* orthorhombic IrTiSi2 [Pmmm]: DFT-PBEsol density 9.122 g/cm³, average nearest-neighbor distance 2.604 Å, unit-cell edge length a 3.500 Å, unit-cell parameter b 3.857 Å, length of lattice vector c 3.995 Å, ⟨d_NN⟩ (Ir site, 12-fold coordination) 2.679 Å
* rock-salt ZnO, biaxially strained by +3% in the (001) plane: DFT-PBE density 6.458 g/cm³, average nearest-neighbor distance 2.096 Å, shortest O nearest-neighbour distance 2.096 Å, maximum first-shell bond length around oxygen 2.234 Å, lattice strain Δd/d_0 of the (001) planes -3.377 %; vs measured: unstrained ZnO (rock salt, Fm-3m): density = 6.91 g/cm³